First-principles data

## SrPtSi3 in I4mm
r2SCAN results
volume: 18.5 Å³/atom

## Ti4B6N in No. 166, spin polarisation off
PBE results
density: 4.65 g/cm³
cohesive energy: 6.96 eV/atom
states at Fermi level: 0.40 per eV per atom

## V6GeSe in Pm-3
PBE results
computed band gap: 0.00 eV

## Fe11Co3Rh2 in No. 221
r2SCAN results
volume: 12.0 Å³/atom

## CuCoSe2Br4 in No. 9
HSE06 results
computed least direct gap: 1.10 eV

## LiCrO2 in No. 59
r²SCAN+U results
formation energy: -2.37 eV/atom

## KNiO2 in No. 12
r²SCAN+U results
computed least direct gap: 1.07 eV

## ordered ScIn0.75Ga0.25 in No. 139
PBE results
magnetic moment: 0.00 μB/atom

## Cs2Ge2O5 in No. 199
r²SCAN+U results
density: 4.40 g/cm³

## CeScO3 in No. 62
r2SCAN results
volume: 13.1 Å³/atom

## MnF3 in No. 148
r²SCAN+U results
computed least direct gap: 0.79 eV

## Sr2As2O3Se2 in No. 43
HSE06 results
computed least direct gap: 2.98 eV